Simulation summary

r2SCAN gives Sc3TaRu4 (I4/mmm, No. 139) a density of 9.31 g/cm³, an energy above competing phases of -2 meV/atom, a cohesive energy of 6.31 eV/atom and a states at Fermi level of 0.42 per eV per atom.

r2SCAN gives TlYP2Se6 (P21, No. 4) a shear modulus of 13 GPa and a Young's modulus of 33 GPa.